formula & space group & method & result \\
\hline
rhombohedral Ba2CuAl & R3m & r2SCAN+rVV10 & saturation magnetization 0.043 T; DOS spin polarization at EF 25 % \\
monoclinic SnCl2·2H2O & P2_1/c & DFT-HSE06 & calculated smallest valence-to-conduction band separation at the same k-point 4.87 eV; calculated electronic band gap Eg with SOC included 4.74 eV; calculated direct band gap with SOC 4.83 eV \\
LaIrZnGe2 & I-4m2 & DFT-r2SCAN & Fermi-level DOS including spin-orbit effects 0.55 per eV per atom \\
orthorhombic ScZr2Ni4Si4 & Immm & DFT-r2SCAN & second-order elastic constant C11 308 GPa; second-order elastic constant C12 112 GPa; second-order elastic constant C13 97.2 GPa; second-order elastic constant C22 284 GPa; second-order elastic constant C23 84.8 GPa; second-order elastic constant C33 336 GPa \\
Nd3Au3Bi4 & I-43d & r2SCAN+rVV10 & ⟨q_Bader⟩(Nd) 1.61 e; ⟨q_Bader⟩(Au) -1.10 e; ⟨q_Bader⟩(Bi) -0.38 e \\
orthorhombic strontium tantalum oxynitride & Pmc2_1 & DFT-r2SCAN & energy separation ΔE to the next valence band 0.96 eV \\
cubic holmium dihydride & - & DFT-r2SCAN & optical reflectivity R at 450 nm 28 %; optical reflectivity R at 550 nm 19 %; optical reflectivity R at 633 nm 5 %; optical reflectivity R at 650 nm 2 % \\
Sr4LaFe4CrO15 & Cm & r2SCAN+U & second-order elastic constant C46 -4.3 GPa \\